DFT results

Calculations on In₄PAs₂Sb [#82] with DFT-r2SCAN yield a θ_D from the mean sound velocity of 246.1 K.